| compound | symmetry | case | method | electronic contribution to the dielectric constant as entered in AMSET |
|---|---|---|---|---|
| triclinic Cu₂ZnSiSe₂S₂ | P1, No. 1 | temperature: 600, bands: hse06, carriers: holes, doping: 19 | perturbation theory (r2SCAN) | 7.5 |
| tetragonal CuMgAuSiTe₄ | I4̄, No. 82 | - | perturbation theory (r2SCAN) | 10.2 |
| K3SiTe3 | C2/m | - | perturbation theory (r2SCAN) | 4.6 |
| monoclinic strontium aluminum arsenide (Sr₃Al₂As₄) | C2/c, No. 15 | - | perturbation theory (r2SCAN) | 8.0 |
| ZrSnO3 | R3m | temperature: 900, bands: hse06, carriers: holes, doping: 19 | perturbation theory (r2SCAN) | 5.3 |
| chalcopyrite ZnSiP2 | I-42d | - | perturbation theory (r2SCAN) | 9.5 |
| beta-potassium silyl | - | - | perturbation theory (r2SCAN) | 3.8 |
| monoclinic Mg₆Se₅S | C2/m, No. 12 | - | perturbation theory (r2SCAN) | 5.6 |
| orthorhombic BaP₄Te₂ | Pnma, No. 62 | - | perturbation theory (r2SCAN) | 9.9 |
| cubic barium lanthanum oxide (BaLa₂O₄) | Fd3̄m, No. 227 | - | perturbation theory (r2SCAN) | 3.7 |
| orthorhombic lithium mercury iodide (LiHgI₃) | Cmc2₁, No. 36 | - | perturbation theory (r2SCAN) | 4.7 |
| monoclinic Cu₂MgSiSe₃S | Cm, No. 8 | - | perturbation theory (r2SCAN) | 6.9 |